Task: estimate the PBE result for GeCo (space group Pm-3m) (spins alternating (111) planes).
Answer: density 8.795 g/cm^3 and average distance from each atom to its closest neighbor 2.527 Å
Experimentally, GeCo (Ni3Sn4 type, C2/m) has a density of 8.24 g/cm³ (pycnometric).

Q: What does rev-vdW-DF2 give for NbWS4 (space group P-6m2)?
A: The density is 6.035 g/cm^3, the average distance from each atom to its closest neighbor is 2.445 Å, the a-axis length is 3.244 Å, the c lattice constant is 12.23 Å and the average of the 3 shortest interatomic distances from the S site is 2.445 Å.

Task: estimate the PBEsol result for Cd2V2O7 (space group Fd-3m).
Answer: density 5.962 g/cm^3, average distance from each atom to its closest neighbor 1.938 Å, a-axis length 9.924 Å and average of the 6 shortest interatomic distances from the V site 1.859 Å

Task: estimate the r²SCAN result for rhombohedral rubidium germanium iodide.
Answer: density 4.128 g/cm^3, average distance from each atom to its closest neighbor 3.009 Å, a-axis length 8.335 Å, c lattice constant 10.81 Å and average of the 12 shortest interatomic distances from the Rb site 4.262 Å

Q: What does PBEsol give for Rb5PCl2 (space group P4/mmm)?
A: The density is 1.990 g/cm^3, the average distance from each atom to its closest neighbor is 3.205 Å, the a-axis length is 5.904 Å, the c lattice constant is 12.67 Å and the average of the 5 shortest interatomic distances from the Cl site is 3.142 Å.

Q: What does PBE give for GeSiO4 (space group P1) (C2 order with 75% unlike pairs)?
A: The density is 2.821 g/cm^3.

Q: What does r²SCAN give for Pa3Sb4 (space group No. 220) (+0.5% axial strain in the [110] direction)?
A: The density is 10.23 g/cm^3, the average distance from each atom to its closest neighbor is 3.121 Å, the shortest Sb nearest-neighbour distance is 3.119 Å, the maximum distance from Sb to its first-shell neighbors is 3.453 Å and the mean transverse normal strain is -0.147 %.

Q: What does PBEsol give for Cs2Ge2Cl3Br3 (space group P4mm)?
A: The density is 3.997 g/cm^3, the average distance from each atom to its closest neighbor is 2.814 Å, the a-axis length is 5.382 Å, the c lattice constant is 10.86 Å and the average of the 6 shortest interatomic distances from the Ge site is 2.701 Å.